DFT results

* ordered Cs₀.₅Rb₂.₅AuBr₂ (C2/m): r2SCAN (remark: doubtful) electron effective mass 0.98 m_e
* Ag₂MgGeSe₄ (I-42m): LDA lowest optical phonon at the zone centre (negative if imaginary) 15.63 cm⁻¹
* CoFe₂ (I4/mmm), at 12 GPa: r2SCAN lattice constant a 2.783 Å, lattice constant c 8.444 Å, density 8.662 g/cm³, mean distance to the nearest neighbour 2.406 Å, shortest distance from Co to its first shell of neighbours 2.406 Å, longest distance from Co to its first shell of neighbours 2.406 Å
* CdZn2Ga (P4/mmm): HISS (remark: without LO-TO splitting) highest zone-center phonon 245 cm-1